Simulation summary

Hf_Cu in PtCu3 (Pm-3m) (1 of 24 replaced) was studied in HISS, where its density of states within about 0.4 eV of the Fermi level equals 0.181 states/eV per atom.
Within HSE06 hybrid DFT, Ti4Rh2Pt2Cu3AgAl4 (I-42m) is found to have a density of states within about 0.4 eV of the Fermi level of 0.438 states/eV per atom and an energy of mixing from Ti2RhPtCu2Al2 and Ti2RhPtAg2Al2 in the P-4m2 structure of 5.589 meV/atom.
Ti4NbAl5 (Cm) was studied in r2SCAN+D3(BJ)-ATM, where its density of states within about 0.4 eV of the Fermi level equals 0.704 states/eV per atom.
Ti3Hf2C2N3 (C2) was studied in HSE06 hybrid DFT, where its density of states within about 0.4 eV of the Fermi level equals 0.280 states/eV per atom.
Within DFT (PBEsol), Ba4Pt4Ga6SnPb (P1) is found to have a density of states within about 0.4 eV of the Fermi level of 0.515 states/eV per atom and an energy of mixing from Ba2Pt2Ga3Sn and Ba2Pt2Ga3Pb in the Cm structure of 0.287 meV/atom.
Within HSE06 hybrid DFT, P_As (8-fold site) in Sr2Ag4SbAs3 (C222) (1 of 9 replaced) is found to have a density of states within about 0.4 eV of the Fermi level of 0.200 states/eV per atom.
Within v2-sregTM, P substituting for Se (site 4 of 4) in 6R-TaSe2 (R3m) (25% P) is found to have a density of states within about 0.4 eV of the Fermi level of 0.410 states/eV per atom.
Sc substituting for Ni in NiSi2 (Fm-3m) (1 in 8) was studied in HSE06 hybrid DFT, where its density of states within about 0.4 eV of the Fermi level equals 0.241 states/eV per atom.
A vanadium substitutional on indium in A15 Nb3In (1 of 8 replaced) was studied in r2SCAN+rVV10, where its density of states within about 0.4 eV of the Fermi level equals 1.121 states/eV per atom.
Within DFT (PBEsol), HfZr2Co (Cmc21) is found to have a density of states within about 0.4 eV of the Fermi level of 1.157 states/eV per atom and an energy of mixing from Zr3Co and Hf3Co in the Cmcm structure of 0.382 meV/atom.
Fe_Ni (site 1 of 2) in trilayer nickelate La438 (1 of 6 replaced) was studied in HSE06 hybrid DFT, where its density of states within about 0.4 eV of the Fermi level equals 0.043 states/eV per atom, its spin polarisation near the Fermi level equals 86.03 %, its net spin moment of the cell equals 8 μB and its largest spin moment on one atom equals 3.490 μB.
Within HISS, CaZnIn5 (P4/mmm) is found to have a density of states within about 0.4 eV of the Fermi level of 0.348 states/eV per atom.
Within DFT-LDA, neutral V_Pd in palladium trifluoride (R-3c) (calculated in a cell of 32 atoms) is found to have a density of states within about 0.4 eV of the Fermi level of 0.830 states/eV per atom.
In2GaAs2Sb (C2/m) was studied in vdW-DF2, where its density of states within about 0.4 eV of the Fermi level equals 0.497 states/eV per atom.
Within HSE06 hybrid DFT, Sn3Ge2Si7 (Cm) (remark: doubtful: the average over energy may be far from the value at the Fermi level itself, and can even change the other way) is found to have a density of states within about 0.4 eV of the Fermi level of 0.040 states/eV per atom.
S_Cl (site 1 of 2) in Zr6NiCl15 (Im-3m) (1 of 30 replaced) was studied in DFT (PBEsol), where its density of states within about 0.4 eV of the Fermi level equals 0.283 states/eV per atom.
Within DFT (PBEsol), W4MoN5 (P-6m2) is found to have a density of states within about 0.4 eV of the Fermi level of 0.531 states/eV per atom.
Within DFT (PBEsol), Co2AuAgSn4 (P2/m) is found to have a density of states within about 0.4 eV of the Fermi level of 0.628 states/eV per atom.
Within revTPSS, Nb6FePd (Pm-3) is found to have a density of states within about 0.4 eV of the Fermi level of 0.933 states/eV per atom.
Ti2Mo3Si3 (Ibam) was studied in r2SCAN meta-GGA, where its density of states within about 0.4 eV of the Fermi level equals 0.587 states/eV per atom.
Ta_Ti (site 1 of 7) in Ti13Nb3 (Amm2) (1 of 26 replaced) was studied in r2SCAN+SOC, where its density of states within about 0.4 eV of the Fermi level equals 1.310 states/eV per atom.
Ga_In in Hf2TiInC (P2/m) (1 of 6 replaced) was studied in HSE06 hybrid DFT, where its density of states within about 0.4 eV of the Fermi level equals 0.456 states/eV per atom.
Within r2SCAN+rVV10, Sr substituting for La in LaVNiP2 (I-4m2) (1 in 5) is found to have a density of states within about 0.4 eV of the Fermi level of 0.429 states/eV per atom, a spin polarisation near the Fermi level of 37.92 %, a net spin moment of the cell of 8.902 μB and a largest spin moment on one atom of 1.480 μB.
Pd3Bi2S2 (C2/m) was studied in HSE12s, where its density of states within about 0.4 eV of the Fermi level equals 0.234 states/eV per atom.